tetragonal ScGeTaN4 [#76] by DFT (r2SCAN) → volume 12 Å³/atom
RbGe3As3 [Pnma], temperature: 300, bands: hse06, carriers: holes, doping: 19 by strained cells' levels (r²SCAN, without spin-orbit coupling) → deformation potential E_def of the valence band 1.6 eV
rhombohedral Th3O4S [#166], (10-17) surface plane by r²SCAN+rVV10 (remark: may be polar) → surface energy γ 1.3 J m⁻²
orthorhombic CoSbSe [#61] by DFT (r2SCAN) → volume 18 Å³/atom